DFT results

DFT-r2SCAN predicts that La2Ni4ZnP3 (P-4m2) has an ε2 at 0.5 eV excluding the intraband (Drude) term of 74, an ε2 at 0.75 eV excluding the intraband (Drude) term of 32, an ε2 at 1 eV excluding the intraband (Drude) term of 20, an ε2 at 1.25 eV excluding the intraband (Drude) term of 21, an ε2 at 1.5 eV excluding the intraband (Drude) term of 15 and an ε2 at 2 eV excluding the intraband (Drude) term of 13.

DFT-r2SCAN predicts that TaV4W5 (P4/mmm) has an ε2 at 0.5 eV excluding the intraband (Drude) term of 37, an ε2 at 0.75 eV excluding the intraband (Drude) term of 25, an ε2 at 1 eV excluding the intraband (Drude) term of 24, an ε2 at 1.25 eV excluding the intraband (Drude) term of 24, an ε2 at 1.5 eV excluding the intraband (Drude) term of 25 and an ε2 at 2 eV excluding the intraband (Drude) term of 23.

DFT-r2SCAN gives La2Zn3Ga4Al (P-4m2) an ε2 at 0.5 eV excluding the intraband (Drude) term of 50, an ε2 at 0.75 eV excluding the intraband (Drude) term of 41, an ε2 at 1 eV excluding the intraband (Drude) term of 37, an ε2 at 1.25 eV excluding the intraband (Drude) term of 31, an ε2 at 1.5 eV excluding the intraband (Drude) term of 26 and an ε2 at 2 eV excluding the intraband (Drude) term of 27.

DFT-r2SCAN gives La6Co2Ga (Immm) an ε2 at 0.5 eV excluding the intraband (Drude) term of 73, an ε2 at 0.75 eV excluding the intraband (Drude) term of 61, an ε2 at 1 eV excluding the intraband (Drude) term of 51, an ε2 at 1.25 eV excluding the intraband (Drude) term of 40, an ε2 at 1.5 eV excluding the intraband (Drude) term of 32 and an ε2 at 2 eV excluding the intraband (Drude) term of 23.

DFT-r2SCAN gives Sc4Pt5Ag (P4/mmm) an ε2 at 3 eV excluding the intraband (Drude) term of 8.8 and an ε2 at 5 eV excluding the intraband (Drude) term of 13.

DFT-r2SCAN predicts that Ca2Zn6Al (P-3m1) has an ε2 at 3 eV excluding the intraband (Drude) term of 8.7 and an ε2 at 5 eV excluding the intraband (Drude) term of 3.9.

DFT-r2SCAN gives CaPdCuGe2 (I-4m2) an ε2 at 0.5 eV excluding the intraband (Drude) term of 44, an ε2 at 0.75 eV excluding the intraband (Drude) term of 23, an ε2 at 1 eV excluding the intraband (Drude) term of 15, an ε2 at 1.25 eV excluding the intraband (Drude) term of 12, an ε2 at 1.5 eV excluding the intraband (Drude) term of 9.3 and an ε2 at 2 eV excluding the intraband (Drude) term of 9.9.

DFT-r2SCAN predicts that Mg3IrCu2In3 (P-62m) has an ε2 at 3 eV excluding the intraband (Drude) term of 13 and an ε2 at 5 eV excluding the intraband (Drude) term of 4.5.

DFT-r2SCAN predicts that NbNiIr (P63/mmc) has an ε2 at 3 eV excluding the intraband (Drude) term of 29 and an ε2 at 5 eV excluding the intraband (Drude) term of 11.

DFT-r2SCAN gives MgNiPt2 (I4/mmm) an ε2 at 3 eV excluding the intraband (Drude) term of 14 and an ε2 at 5 eV excluding the intraband (Drude) term of 5.4.

DFT-r2SCAN predicts that Ag3Bi2SnSe6 (C2/m) has an ε2 at 3 eV excluding the intraband (Drude) term of 27 and an ε2 at 5 eV excluding the intraband (Drude) term of 4.4.

DFT-r2SCAN predicts that SrCoPdAl5 (Imm2) has an ε2 at 0.5 eV excluding the intraband (Drude) term of 55, an ε2 at 0.75 eV excluding the intraband (Drude) term of 48, an ε2 at 1 eV excluding the intraband (Drude) term of 38, an ε2 at 1.25 eV excluding the intraband (Drude) term of 24, an ε2 at 1.5 eV excluding the intraband (Drude) term of 16 and an ε2 at 2 eV excluding the intraband (Drude) term of 17.

DFT-r2SCAN predicts that ScMg3Pd2 (Pmc2_1) has an ε2 at 3 eV excluding the intraband (Drude) term of 7.7 and an ε2 at 5 eV excluding the intraband (Drude) term of 4.6.

DFT-r2SCAN gives Ta2CrB6 (P6/mmm) an ε2 at 0.5 eV excluding the intraband (Drude) term of 63, an ε2 at 0.75 eV excluding the intraband (Drude) term of 55, an ε2 at 1 eV excluding the intraband (Drude) term of 44, an ε2 at 1.25 eV excluding the intraband (Drude) term of 37, an ε2 at 1.5 eV excluding the intraband (Drude) term of 33 and an ε2 at 2 eV excluding the intraband (Drude) term of 21.

DFT-r2SCAN predicts that LaPt2Cu3 (Cmmm) has an ε2 at 3 eV excluding the intraband (Drude) term of 13 and an ε2 at 5 eV excluding the intraband (Drude) term of 6.6.

r²SCAN+rVV10 gives Y2ScTe (Amm2) an ε2 at 0.5 eV excluding the intraband (Drude) term of 46, an ε2 at 0.75 eV excluding the intraband (Drude) term of 38, an ε2 at 1 eV excluding the intraband (Drude) term of 37, an ε2 at 1.25 eV excluding the intraband (Drude) term of 25, an ε2 at 1.5 eV excluding the intraband (Drude) term of 20 and an ε2 at 2 eV excluding the intraband (Drude) term of 17.

DFT-r2SCAN gives Sr3RhC4 (C2/m) an ε2 at 3 eV excluding the intraband (Drude) term of 8.2 and an ε2 at 5 eV excluding the intraband (Drude) term of 3.7.

DFT-r2SCAN predicts that ScZrPdCu (F-43m) has an ε2 at 3 eV excluding the intraband (Drude) term of 7.4 and an ε2 at 5 eV excluding the intraband (Drude) term of 9.2.

DFT-r2SCAN predicts that Ni5CuGe3 (P63/mcm) has an ε2 at 3 eV excluding the intraband (Drude) term of 10 and an ε2 at 5 eV excluding the intraband (Drude) term of 13.

DFT-r2SCAN gives Zr4GaP (P4/mcc) an ε2 at 3 eV excluding the intraband (Drude) term of 12 and an ε2 at 5 eV excluding the intraband (Drude) term of 8.8.

DFT-r2SCAN predicts that ScIrAl (P-62m) has an ε2 at 0.5 eV excluding the intraband (Drude) term of 57, an ε2 at 0.75 eV excluding the intraband (Drude) term of 55, an ε2 at 1 eV excluding the intraband (Drude) term of 48, an ε2 at 1.25 eV excluding the intraband (Drude) term of 28, an ε2 at 1.5 eV excluding the intraband (Drude) term of 21 and an ε2 at 2 eV excluding the intraband (Drude) term of 20.

DFT-r2SCAN predicts that YMgIr4 (F-43m) has an ε2 at 3 eV excluding the intraband (Drude) term of 7.5 and an ε2 at 5 eV excluding the intraband (Drude) term of 7.1.

DFT-r2SCAN gives CeZnGe (P6_3/mmc) an ε2 at 0.5 eV excluding the intraband (Drude) term of 16, an ε2 at 0.75 eV excluding the intraband (Drude) term of 17, an ε2 at 1 eV excluding the intraband (Drude) term of 27, an ε2 at 1.25 eV excluding the intraband (Drude) term of 18, an ε2 at 1.5 eV excluding the intraband (Drude) term of 21 and an ε2 at 2 eV excluding the intraband (Drude) term of 21.

DFT-r2SCAN gives ZrNi4Al8 (I4/mmm) an ε2 at 3 eV excluding the intraband (Drude) term of 14 and an ε2 at 5 eV excluding the intraband (Drude) term of 14.